| crystal | space group | case | method | remark | result |
|---|---|---|---|---|---|
| ZnHg$_{5}$S$_{6}$ | P3m1 | neutral S vacancy (site 2 of 6), 36-atom cell, chemical potentials of the pure elements | HSE06 | doubtful: it includes the strain energy of another functional's geometry | energy of formation 1.54 eV |
| SrAg2SeTe | P3m1 | (11-20) surface, 6.8 Å film | HSE06 | - | E$_{vac}$ − E$_{CBM}$ 2.95 eV |
| Pb$_{3}$S$_{2}$Se (100) surface | Immm | d$_{slab}$ = 8.4 Å | LAK | - | ionization potential 4.74 eV |
| Hf$_{8}$CN$_{5}$ | P1 | O atom occupying a N lattice site (site 4 of 5), site fraction 1/10 | PBEsol | - | energy of substitution -1.38 eV |
| CrAl3 | P63/mmc | - | TM | - | net spin moment 0.61 μB per atom |
| Y2CrMoCSi2 | Cm | (010) surface, 5.6 Å film | r2SCAN | doubtful | E$_{surf}$ 2.04 J m-2 |
| Ti4Nb2CN5 | C2/m | (100) surface, 13.6 Å film | HSE06 | - | D(E) averaged from about 0.2 eV below to about 0.2 eV above E$_{F}$ 0.328 states/eV per atom |
| double perovskite La$_{2}$LiSbO$_{6}$ (010) surface | - | d$_{slab}$ = 11.5 Å | optPBE-vdW | - | E$_{vac}$ − E$_{CBM}$ 3.44 eV |